compound, space group, theory, result
Tl3IBr2, Cmcm, r2SCAN+rVV10, formation energy per atom -0.86 eV per atom
Ba2TaSbO6, R3, DFT (r2SCAN), hole effective mass in the heaviest direction 0.78 mₑ; energy separation to the next band at the valence band maximum 2.16 eV; smallest vertical gap to the next band up among states near the conduction band edge 0.27 eV; smallest energy separation to the next band among states near the valence band maximum 1.88 eV
Sc4CS3, Cmmm, DFT (r2SCAN), minimum over directions of the r2SCAN phonon-limited resistivity ρ at 300 K 25.65 micro-ohm cm; ρ_max/ρ_min over crystal directions in r2SCAN 1.11; ρph(77 K) from Ziman's formula with r2SCAN 2.19 micro-ohm cm; temperature coefficient of the phonon-limited resistivity at 300 K in r2SCAN 0.417 % per K; Drude mean free time of electrons at 300 K from the r2SCAN functional 14.0 fs; ħω_p (r²SCAN) 3.63 eV
elpasolite Cs2AgSbCl6, -, HSE06+D3, calculated direct band gap 3.26 eV; density 3.94 g cm⁻³; decomposition energy (negative if stable) -3 meV atom⁻¹